Computed values

AgAuIn$_{2}$Te$_{8}$ in P$\bar{1}$ / DFT (PBEsol) / formation energy from the elements -0.10 eV atom⁻¹